At the PET-OMat-S (machine-learned potential) level, a (110) slab of TaNbCrFe (P4mm) (film 4.3 angstroms in thickness) shows a surface energy of 2.33 J/m².

According to SevenNet-l3i5 (machine-learned potential), the (010) surface of Ti3Mo5 (C2/m) (9.0 Å film) has a surface energy of 2.19 J/m².

At the HSEsol+SOC level, a (11-20) slab of HfTiNbN3 (P3m1) (film 6.2 angstroms in thickness) (remark: doubtful: it includes the strain energy of another functional's geometry) shows a surface energy of 2.83 J/m².

According to r2SCAN, a (001) slab of MoCoGe (Pnma) (film 10.4 angstroms in thickness) has a surface energy of 2.39 J/m².

At the PBEsol level, the (010) surface of Cu2SnS3 (Fdd2) (11.4 Å film) shows a surface energy of 0.49 J/m².

At the PBEsol level, a (100) slab of lithium cyanamide (I4/mmm) (film 5.5 angstroms in thickness) shows a surface energy of 0.39 J/m².

According to MS-B86bl, a (10-10) slab of BaPd2Au (R-3m) (film 4.0 angstroms in thickness) (remark: doubtful: it includes the strain energy of another functional's geometry) has a surface energy of 0.92 J/m².

According to SevenNet-0 (machine-learned potential), a (110) slab of Fe3PtNi2 (P4/mmm) (film 7.3 angstroms in thickness) has a surface energy of 1.68 J/m².

At the HSE06 level, a (100) slab of LaPd5Ag2 (I4/mmm) (film 4.2 angstroms in thickness) (remark: doubtful: it includes the strain energy of another functional's geometry) shows a surface energy of 1.16 J/m².

According to PBEsol, a (001) slab of Rh5Pt4 (I4/mmm) (film 7.7 angstroms in thickness) has a surface energy of 2.55 J/m².

At the HISS level, a (10-10) slab of cesium magnesium bromide (P6_3/mmc) (film 6.5 angstroms in thickness) (remark: doubtful: it includes the strain energy of another functional's geometry) shows a surface energy of 0.08 J/m².

According to r2SCAN+D3(BJ)-ATM, a (11-20) slab of Zr4CN3 (P-3m1) (film 8.0 angstroms in thickness) has a surface energy of 2.98 J/m².

According to r2SCAN+rVV10, a (0001) slab of Fe4Co3 (R-3m) (film 5.7 angstroms in thickness) has a surface energy of 2.90 J/m².

According to HISS+SOC, the (110) surface of Ta3Cr (P4/mmm) (4.5 Å film) (remark: doubtful: it includes the strain energy of another functional's geometry) has a surface energy of 3.05 J/m².

According to PBEsol, a (100) slab of CuFeSb (P4/nmm) (film 3.8 angstroms in thickness) has a surface energy of 1.13 J/m².

At the PET-OMat-S+D3(BJ) (machine-learned potential) level, the (001) surface of Sr3Si2As4 (C2/c) (6.2 Å film) shows a surface energy of 0.57 J/m².

At the MACE-MPA-0 (machine-learned potential) level, a (110) slab of Nb4Mo3Cr (P4/mmm) (film 9.0 angstroms in thickness) shows a surface energy of 2.43 J/m².

At the SevenNet-l3i5 (machine-learned potential) level, a (001) slab of TlCO2H (Pnna) (film 11.7 angstroms in thickness) shows a surface energy of 0.16 J/m².

According to HSE06, the (10-10) surface of La2PtSe (R-3m) (12.0 Å film) (remark: doubtful: it includes the strain energy of another functional's geometry) has a surface energy of 1.03 J/m².

At the HSE06 level, the (100) surface of ScPtCu (I4mm) (8.4 Å film) (remark: doubtful: it includes the strain energy of another functional's geometry) shows a surface energy of 1.71 J/m².

At the LDA level, a (010) slab of Sr2IrAuIn4 (Amm2) (film 9.0 angstroms in thickness) (remark: doubtful: it includes the strain energy of another functional's geometry) shows a surface energy of 1.17 J/m².

At the r2SCAN level, the (010) surface of Sr3As2 (Immm) (8.9 Å film) shows a surface energy of 0.45 J/m².

At the PET-OMat-S (machine-learned potential) level, a (11-20) slab of Fe5Si (P-3m1) (film 3.9 angstroms in thickness) shows a surface energy of 2.31 J/m².

At the WC level, a (001) slab of H2InPO5 (P-1) (film 13.0 angstroms in thickness) (remark: doubtful: it includes the strain energy of another functional's geometry) shows a surface energy of 0.47 J/m².